DFT results

When a thin (100)-oriented layer of Ni₅Pd₂Co₂ (about 10 Å thick (on the ordered crystal's own axes), with Fe for the outermost Co) is calculated with PBEsol, the average nearest-neighbor distance ⟨d_NN⟩ is 2.422 Å, the thickness between the outermost atoms is 9.545 Å and the nearest-neighbor distance between a substituted site and the rest of the film is 2.348 Å.

We ran HSE06 on a neutral tellurium vacancy (site 2 of 4) in monoclinic ZnCd₄SeTe₄ in Cm, no. 8 (30-atom cell, from the pure elements) (remark: doubtful: it includes the strain energy of another functional's geometry) and found that its energy of formation is 2.86 eV.

We ran rVV10 on a nanosheet of β-arsenic telluride (1 layer) and found that its conduction-band effective mass is 0.07 m_0.

When monoclinic NiPd₂VGe₂ in P2₁/m, no. 11 is calculated with PBEsol, the minimum interatomic distance is 2.360 Å.

We ran r2SCAN+rVV10 on a neutral iridium vacancy (site 2 of 7) in orthorhombic Ir₁₃Fe₃ in Amm2, no. 38 (32-atom cell, Ir-rich) (remark: doubtful: it includes the strain energy of another functional's geometry) and found that its energy of formation is 2.36 eV.

When rhombohedral PtCsF₆ in R-3m, no. 166 is calculated with r2SCAN, the unit-cell edge length a is 7.994 Å, the cell parameter along the c axis is 7.940 Å, the volumetric mass density is 5.011 g/cm³, the average nearest-neighbor distance ⟨d_NN⟩ is 2.047 Å and the minimum interatomic distance is 1.899 Å.

We ran PBEsol on the (100) surface of Ca2Pd2Ga in C2/c (9.5 Å film) and found that its density of electronic states g(E) within roughly 0.2 eV on either side of the Fermi level is 0.487 states/eV per atom.

When orthorhombic Mo₂WTa(010) surface in Imm2, no. 44 (9.0 Å film) is calculated with LDA (VWN), the density of electronic states g(E) within roughly 0.2 eV on either side of the Fermi level is 0.704 states/eV per atom.

When a neutral gallium vacancy in tetragonal GaInAs₂ in P-4m2, no. 115 (32-atom cell, from the pure elements) is calculated with PBEsol, the energy of formation is 3.08 eV.

When trigonal In₃Au₃Ni₃Pd in P3m1, no. 156 is calculated with r2SCAN, the density of electronic states g(E) within roughly 0.4 eV on either side of the Fermi level is 0.511 states/eV per atom.

When a (0001) film of Co2AlGe2 (about 9 Å thick (on the ordered crystal's own axes), with Ga for the outermost Ge) is calculated with rVV10, the density of electronic states g(E) within roughly 0.2 eV on either side of the Fermi level is 0.732 states/eV per atom.

When the (11-20) surface of ZnAl4As4Se in R3m (6.0 Å film) is calculated with PBEsol, the surface energy per unit area is 0.78 J m⁻².

We ran r2SCAN on trigonal MgBaAsH in P3m1, no. 156 and found that its calculated energy band gap is 2.22 eV.

When tetragonal CdSnSe₂(110) surface in P4/mmm, no. 123 (11.6 Å film) is calculated with PBEsol, the density of electronic states g(E) within roughly 0.2 eV on either side of the Fermi level is 0.191 states/eV per atom.

In experiments on bulk CeN (Fm-3m), the band gap is 0 eV (a metal, no gap). We ran r2SCAN on B1 cerium nitride(110) surface (3.5 Å film) and found that its calculated energy band gap is 0.00 eV.

When a neutral barium vacancy (11-fold site) in trigonal AgBa₂ in P31m, no. 157 (27-atom cell, Ba-rich) is calculated with r2SCAN (remark: doubtful: it includes the strain energy of another functional's geometry), the energy of formation is 0.24 eV.

When an arsenic-on-tellurium substitution (site 3 of 8) in trigonal ZnCd₇Te₈ in P3m1, no. 156 (1 in 24) is calculated with GAM (remark: doubtful: it includes the strain energy of another functional's geometry), the energy of substitution is 1.65 eV.

We ran r2SCAN on tetragonal ZnRuTi₂ in P4/mmm, no. 123 and found that its unit-cell edge length a is 3.086 Å and its cell parameter along the c axis is 6.225 Å.

We ran r2SCAN on a sodium-on-tin substitution in stannite-type SnHgCu₂Te₄ (1 in 4) and found that its unit-cell edge length a is 6.227 Å, its cell parameter along the c axis is 12.50 Å, its average distance from the dopant site to its 4 nearest neighbors is 2.915 Å and its per-atom volume change ΔV/V_0 is -0.007 %.

When a neutral fluorine vacancy (site 2 of 3) in triclinic InPtF₆ in P-1, no. 2 (32-atom cell, from the pure elements) is calculated with r2SCAN, the energy of formation is 2.39 eV.

We ran HSE06 on a nanosheet of zirconium disulfide and found that its unit-cell edge length a is 3.678 Å and its thickness between the outermost atoms is 2.866 Å.

We ran r2SCAN+D3(BJ) on tetragonal IrLa₂O₅ in I-4, no. 82 and found that its density of electronic states g(E) within roughly 0.4 eV on either side of the Fermi level is 0.348 states/eV per atom and its highest spin moment of any atom is 0.932 μB.

We ran r2SCAN on tetragonal Cu₄Pt(110) surface in I4/mmm, no. 139 (5.8 Å film) and found that its density of electronic states g(E) within roughly 0.2 eV on either side of the Fermi level is 0.416 states/eV per atom.

We ran GAM on monoclinic PtNi₂F₈(001) surface in C2/m, no. 12 (4.2 Å film) (remark: not the ground state) and found that its ionisation energy is 6.84 eV.